r2SCAN+rVV10 run on Tl3OBr in P6_3/mmc finished: distance to the next valence band = 0.42 eV